Calculated properties

Compound  Space group  Case  Theory  Result
MgGePBi  R3m  on the lattice of MgGePSb  PBE  ⟨dNN⟩ 2.543 Å; mean bond length between the Bi site and its 4 nearest neighbours 2.810 Å
Pd3Mg3Al2  Pmm2  on the lattice of Pd3Cd3Al2  PBE  ⟨dNN⟩ 2.794 Å; mean bond length between the Mg site and its 12 nearest neighbours 2.916 Å
CaAu2ZrSe4  Imm2  on the lattice of PbAu2ZrSe4  PBE  ⟨dNN⟩ 2.669 Å; mean bond length between the Ca site and its 5 nearest neighbours 2.932 Å
Ga8P3NAs4  R3m  +1.5% biaxial strain in the (0001) plane, other dimensions held  PBEsol  ⟨dNN⟩ 2.280 Å; min. As–1NN distance 2.400 Å; d_max from As to its first coordination shell 2.487 Å
zinc silicon nitride  R-3m  +5.4% shear strain between [0001] and [11-20]  r2SCAN  ⟨dNN⟩ 1.963 Å; min. Si–1NN distance 1.912 Å; d_max from Si to its first coordination shell 1.916 Å
PtNiSi2  Pm  +3% shear strain between [100] and [010]  PBEsol  ⟨dNN⟩ 2.353 Å; min. Ni–1NN distance 2.306 Å; d_max from Ni to its first coordination shell 3.029 Å
alpha-Si3N4  P31c  +1.5% uniaxial strain along [1-100], other dimensions held  PBEsol  ⟨dNN⟩ 1.739 Å; min. N–1NN distance 1.731 Å; d_max from N to its first coordination shell 1.761 Å
ordered Sn0.5Ge0.5S  R-3m  on the lattice of SnGeSe2  PBE  ⟨dNN⟩ 2.897 Å; mean bond length between the S site and its 6 nearest neighbours 2.930 Å
CsMnBi  P4/nmm  on the lattice of RbMnBi  r2SCAN  ⟨dNN⟩ 3.168 Å; mean bond length between the Cs site and its 8 nearest neighbours 3.853 Å
ZnAl  Fd-3m  on the lattice of LiAl  PBEsol  ⟨dNN⟩ 2.737 Å; mean bond length between the Zn site and its 8 nearest neighbours 2.737 Å
full-Heusler Co2MnSi  -  +6.75% shear strain between [110] and [001]  PBEsol  ⟨dNN⟩ 2.324 Å; min. Si–1NN distance 2.318 Å; d_max from Si to its first coordination shell 2.499 Å
TaMoSe2Te2  P3m1  +2.4% biaxial strain in the (0001) plane, other dimensions held  rev-vdW-DF2  ⟨dNN⟩ 2.661 Å; min. Mo–1NN distance 2.592 Å; d_max from Mo to its first coordination shell 2.751 Å
IrTe2  P-3m1  +1.5% biaxial strain in the (11-20) plane, other dimensions held  r2SCAN+D3(BJ)  ⟨dNN⟩ 2.663 Å; min. Te–1NN distance 2.663 Å; d_max from Te to its first coordination shell 2.663 Å
ordered Sc0.6Al0.4N  I4/mmm  +3.38% shear strain between [110] and [001]  PBEsol  ⟨dNN⟩ 2.112 Å; min. N–1NN distance 2.087 Å; d_max from N to its first coordination shell 2.315 Å
PbCdO2  P4mm  on the lattice of PbZnO2  rev-vdW-DF2  ⟨dNN⟩ 2.222 Å; mean bond length between the Cd site and its 4 nearest neighbours 2.189 Å
In3GaPSb3  Pmm2  on the lattice of In3GaAsSb3  PBEsol  ⟨dNN⟩ 2.697 Å; mean bond length between the P site and its 4 nearest neighbours 2.631 Å
lead zirconate  P4mm  -  rVV10  ⟨dNN⟩ 2.169 Å; cell parameter a 4.183 Å; average first-shell bond length around the Zr site 2.003 Å
molybdenum ditelluride  -  freestanding sheet, +4.8% uniaxial strain along a shortest lattice vector, other dimensions held  PBEsol  ⟨dNN⟩ 2.697 Å; thickness excluding van der Waals radii 3.541 Å; min. Mo–1NN distance 2.697 Å; d_max from Mo to its first coordination shell 2.726 Å
AsVSe4  -  freestanding sheet  PBEsol  ⟨dNN⟩ 2.466 Å; thickness excluding van der Waals radii 3.246 Å; cell parameter a 3.274 Å; b lattice parameter 6.245 Å; mean bond length between the V site and its 6 nearest neighbours 2.462 Å
Al3P2As  Pmm2  +3.6% shear strain between [001] and [100]  PBE  ⟨dNN⟩ 2.392 Å; min. P–1NN distance 2.376 Å; d_max from P to its first coordination shell 2.420 Å
HfVS4  P-3m1  +2% biaxial strain in the (0001) plane, other dimensions held  PBE+D3(BJ)  ⟨dNN⟩ 2.465 Å; min. S–1NN distance 2.411 Å; d_max from S to its first coordination shell 2.517 Å
Na3AuCl4  I4/mmm  on the lattice of Ag3AuCl4  PBE  ⟨dNN⟩ 2.731 Å; mean bond length between the Na site and its 6 nearest neighbours 2.801 Å
InAlNSb  R3m  +4.5% shear strain between [0001] and [1-100]  PBE  ⟨dNN⟩ 2.172 Å; min. Al–1NN distance 1.868 Å; d_max from Al to its first coordination shell 1.868 Å
tetragonal WSi2  I4/mmm  -2.25% uniaxial strain along [100], other dimensions held  PBE  ⟨dNN⟩ 2.608 Å; min. Si–1NN distance 2.608 Å; d_max from Si to its first coordination shell 2.629 Å